First-principles data

Within transition-state theory on ωB97M-V//r2SCAN+rVV10, the reaction N-H* + RuCp2 → N-Ru(C5H5)* + CpH (RuCp2 = bis(cyclopentadienyl)ruthenium) at a full inhibitor layer of acetic acid (bound by AcOH + NH2* → C2H3O2* + NH3; 4.3 per nm²), less one molecule per cell, on amorphous Si3N4 film surface with NH2 and NH site densities of 4.3 and 4.3 nm⁻², respectively (1.16 nm² cell, gas at 10 Pa) (remark: not checked against measurements; its edge-sharing tetrahedra may be unusually reactive; one patch of a glass that a learned potential made; the slab has a lower form; with estimated vibrations) is found to have a log10(r_net / s⁻¹) per site at 150 °C, competing reactions neglected of -32.7, a log10(r_net / s⁻¹) per site at 250 °C, competing reactions neglected of -26.6 and a log10(r_net / s⁻¹) per site at 350 °C, competing reactions neglected of -22.4.
The reaction Hf(NMe2)4 → Hf(NMe2)3* + NMe2* (Hf(NMe2)4 = tetrakis(dimethylamido)hafnium) at a full inhibitor layer of 1,3-dimethylimidazol-2-ylidene (bound by IMe → C5H7N2* + ½ H2; 3.8 per nm²) on clean Ru(0001) (1.57 nm² cell, gas at 10 Pa) was studied in transition-state theory on r2SCAN+rVV10 (remark: not checked against measurements; from a constrained structure, not a true saddle; the final products' energy is unknown; with estimated vibrations), where its log10(r_net / s⁻¹) per site at 150 °C, competing reactions neglected equals -83.4, its log10(r_net / s⁻¹) per site at 250 °C, competing reactions neglected equals -68.8 and its log10(r_net / s⁻¹) per site at 350 °C, competing reactions neglected equals -58.8.
Within transition-state theory on optB88-vdW//r2SCAN+rVV10, the reaction Ru(dmbd)(CO)3 → Ru(dmbd)(CO)2* + CO (Ru(dmbd)(CO)3 = tricarbonyl(2,3-dimethylbutadiene)ruthenium) at a full inhibitor layer of trimethoxy(propyl)silane (bound by Si(nPr)(OMe)3 + H* → SiC5H13O2* + CH4O; 2.8 per nm²) on a-SiO2 slab with 4.1 surface OH per nm² (1.45 nm² cell, gas at 10 Pa) (remark: not checked against measurements; from a constrained structure, not a true saddle; one patch of a glass that a learned potential made; the final products' energy is unknown; the slab has a lower form; with estimated vibrations) is found to have a log10(r_net / s⁻¹) per site at 150 °C, competing reactions neglected of -54.1, a log10(r_net / s⁻¹) per site at 250 °C, competing reactions neglected of -44.5 and a log10(r_net / s⁻¹) per site at 350 °C, competing reactions neglected of -37.9.
Within transition-state theory on rev-vdW-DF2//r2SCAN+rVV10, the reaction O-[C3H9Si]* + HfCl4 → O-HfCl3* + [C3H9Si]Cl at a full inhibitor layer of (dimethylamino)trimethylsilane (bound by SiMe3(NMe2) + H* → SiC3H9* + C2H7N; 3.9 per nm²), less one molecule per cell, on a-Ta2O5 slab with 4.7 surface OH per nm² (1.27 nm² cell, gas at 10 Pa) (remark: not checked against measurements; one patch of a glass that a learned potential made; the slab has a lower form; with estimated vibrations) is found to have a log10(r_net / s⁻¹) per site at 150 °C, competing reactions neglected of -17.5, a log10(r_net / s⁻¹) per site at 250 °C, competing reactions neglected of -14.2 and a log10(r_net / s⁻¹) per site at 350 °C, competing reactions neglected of -12.0.
The reaction O-H* + Ru(tmm)(CO)3 → O-Ru(CO)3(tmm·H)* (Ru(tmm)(CO)3 = tricarbonyl(trimethylenemethane)ruthenium) at a full inhibitor layer of acetic acid (bound by AcOH + OH* → C2H3O2* + H2O; 5.4 per nm²), less one molecule per cell, on a-Al2O3 slab with 7.2 surface OH per nm² (1.11 nm² cell, gas at 10 Pa) was studied in transition-state theory on HSE06-D3(BJ)//r2SCAN+rVV10 (remark: not checked against measurements; one patch of a glass that a learned potential made; the product can fall back, so it assumes a further step that takes 1 s; the reference layer relaxed to a lower form; the slab has a lower form; with estimated vibrations), where its log10(r_net / s⁻¹) per site at 150 °C, competing reactions neglected equals -26.8, its log10(r_net / s⁻¹) per site at 250 °C, competing reactions neglected equals -24.4 and its log10(r_net / s⁻¹) per site at 350 °C, competing reactions neglected equals -22.7.
Within transition-state theory on optB88-vdW//r2SCAN+rVV10, the reaction Hf(NMe2)4 → Hf(NMe2)3* + NMe2* (Hf(NMe2)4 = tetrakis(dimethylamido)hafnium) at a full inhibitor layer of 3-hexyne (bound by hexyne → C6H9* + ½ H2; 3.4 per nm²), less one molecule per cell, on clean W(110) (1.48 nm² cell, gas at 10 Pa) (remark: not checked against measurements; the product can fall back, so it assumes a further step that takes 1 s; with estimated vibrations) is found to have a log10(r_net / s⁻¹) per site at 150 °C, competing reactions neglected of -16.2, a log10(r_net / s⁻¹) per site at 250 °C, competing reactions neglected of -16.9 and a log10(r_net / s⁻¹) per site at 350 °C, competing reactions neglected of -17.3.
Within transition-state theory on rev-vdW-DF2//r2SCAN+rVV10, the reaction Si-H* + Ru(EtCp)2 → Si-Ru(EtCp)* + EtCpH (Ru(EtCp)2 = bis(ethylcyclopentadienyl)ruthenium) at a full inhibitor layer of (dimethylamino)trimethylsilane (bound by SiMe3(NMe2) + H* → SiC3H9* + C2H7N; 3.4 per nm²), less one molecule per cell, on Si(100)-(2×1), with one OH and one H on each dimer, and every OH on the same side of the row (1.18 nm² cell, gas at 10 Pa) (remark: not checked against measurements; with estimated vibrations) is found to have a log10(r_net / s⁻¹) per site at 150 °C, competing reactions neglected of -34.9, a log10(r_net / s⁻¹) per site at 250 °C, competing reactions neglected of -28.9 and a log10(r_net / s⁻¹) per site at 350 °C, competing reactions neglected of -24.8.
Within transition-state theory on ωB97M-V//r2SCAN+rVV10, the reaction [I]* + HfCl4 → Cl* + [I]HfCl3 at a full inhibitor layer of iodoethane (bound by EtI → C2H5* + I*; 1.7 per nm²) on a-HfO2 slab with 6.7 surface OH per nm² (1.19 nm² cell, gas at 10 Pa) (remark: not checked against measurements; no saddle was found; one patch of a glass that a learned potential made; the adsorbed product is only the whole precursor, with a bridging ligand; the products lie above the transition state; with estimated vibrations) is found to have a log10(r_net / s⁻¹) per site at 150 °C, competing reactions neglected of -20.1, a log10(r_net / s⁻¹) per site at 250 °C, competing reactions neglected of -12.7 and a log10(r_net / s⁻¹) per site at 350 °C, competing reactions neglected of -7.6.